Computed values

Calculations on an Al substitutional on Be (Al_Be) in Be2GeSiAs4 [I-4, #82] (Wyckoff site 2c, atomic coordinates 0, 0.5, 0.25) with HSE06 yield a (+/0) level relative to the valence band maximum of 1.22 eV and a (+/0) level's depth below the conduction band minimum of 0.03 eV.

With HSE06, we obtain for a Eu substitutional on Li (Eu_Li) in LiBaAs [P-6m2, #187] (remark: further charges may be stable) a (+/0) level relative to the valence band maximum of 0.81 eV and a (+/0) level's depth below the conduction band minimum of 0.42 eV.

Calculations on a Ba substitutional on Cs (Ba_Cs) in Cs2Ac2ZrSe6 [C2/m, #12] with r2SCAN+rVV10 with HSE06 band edges (remark: further charges may be stable) yield a ZPL energy for hole capture by the 0 charge state of 2.34 eV, a lattice reorganization energy λ (h⁺ capture, initial q = 0) of 0.39 eV, an average phonon energy for hole capture in charge state 0 of 19 meV, a lower limit of the Huang-Rhys parameter for hole capture at q = 0 of 20.4, a classical activation barrier to radiationless hole capture at a centre of charge 0 of 2.45 eV and a PL band maximum ħω_max for radiative capture of a VBM hole in charge state 0 of 1.95 eV.

With DD-RSH-CAM, we obtain for a Si substitutional on Al (Si_Al) in GaAl3P4 [P-43m, #215] a (+/0) level relative to the valence band maximum of 2.31 eV and a (+/0) level's depth below the conduction band minimum of 0.16 eV.